Calculations on the bond scission of adsorbed COOH that gives CO<sub>2</sub>* and H* on rhodium (211) with harmonic transition-state theory on RPBE//rev-vdW-DF2 yield a log10 of the forward rate constant in s⁻¹ (200 °C) of 4.1, a log10 of the forward rate constant in s⁻¹ (300 °C) of 5.7, a log10 of the forward rate constant in s⁻¹ (400 °C) of 6.8 and a log10 of the backward rate constant in s⁻¹ (300 °C, per site at unit coverages) of 7.3.
Calculations on the bond scission of adsorbed CH<sub>3</sub>CHC(C)O that gives CH<sub>2</sub>CHC(C)O* and H* on molybdenum (321) with harmonic transition-state theory on RPBE//rev-vdW-DF2 yield a log10 of the forward rate constant in s⁻¹ (200 °C) of 9.3, a log10 of the forward rate constant in s⁻¹ (300 °C) of 10.0, a log10 of the forward rate constant in s⁻¹ (400 °C) of 10.5 and a log10 of the backward rate constant in s⁻¹ (300 °C, per site at unit coverages) of 2.4.
Calculations on the reaction Ru(PF3)* → Ru* + PF3* on Ru(0001) with harmonic transition-state theory on rev-vdW-DF2 (remark: this method missed its lab check on barriers; a bond is so stretched that an adsorbate may be little more than its pieces; a ligand is bound by another atom than usual) yield a log10 of the forward rate constant in s⁻¹ (200 °C) of 8.1, a log10 of the forward rate constant in s⁻¹ (300 °C) of 8.9 and a log10 of the forward rate constant in s⁻¹ (400 °C) of 9.5.
Calculations on the reaction Ir(MeCp)(cod)* + O* → Ir(cod)* + cyclo[C(CH3)(O)CHCHCHCH]* on Ir(111) (cod: 1,5-cyclooctadiene) with harmonic transition-state theory on optB88-vdW//rev-vdW-DF2 (remark: the same calculation in rev-vdW-DF2 missed its lab check on barriers; the path may rise further; only an estimate, as no saddle converged) yield a log10 of the forward rate constant in s⁻¹ (200 °C, per site at unit coverages) of 6.9, a log10 of the forward rate constant in s⁻¹ (300 °C, per site at unit coverages) of 7.8, a log10 of the forward rate constant in s⁻¹ (400 °C, per site at unit coverages) of 8.4 and a log10 of the backward rate constant in s⁻¹ (300 °C, per site at unit coverages) of -11.5.
With harmonic transition-state theory on rev-vdW-DF2, we obtain for the reaction Al(CH3CH(CH2)CH3)2(CH3O)* → Al(CH3CH(CH2)CH3)(CH3O)* + CH3CH(CH2)CH3* on Al-terminated Al3Ta(110) (remark: this method missed its lab check on barriers; a bond is so stretched that an adsorbate may be little more than its pieces; the path may not begin at the reactant's pose) a log10 of the forward rate constant in s⁻¹ (200 °C) of 10.2, a log10 of the forward rate constant in s⁻¹ (300 °C) of 10.4 and a log10 of the forward rate constant in s⁻¹ (400 °C) of 10.6.
With harmonic transition-state theory on RPBE//rev-vdW-DF2, we obtain for the reaction CH3OH* + O* → CH3O* + OH* on W(110) (remark: a lower minimum lies just before the saddle) a log10 of the forward rate constant in s⁻¹ (200 °C, per site at unit coverages) of 7.9, a log10 of the forward rate constant in s⁻¹ (300 °C, per site at unit coverages) of 8.6 and a log10 of the forward rate constant in s⁻¹ (400 °C, per site at unit coverages) of 9.2.